DFT results

crystal; system; theory; remark; ΔE_rxn (to adsorbed products) [eV]
Mo(110) with 3.6×10¹⁴ F/cm² on its terrace; etch step *MoF2 + *F → MoF3(g) (the Mo is an adatom, and takes F from the terrace), simulation cell with a 1.12 nm² cross-section parallel to the surface; rev-vdW-DF2//r2SCAN+rVV10; "not checked against measurements; a structure isn't fully relaxed; its electronic state is in doubt"; 0.74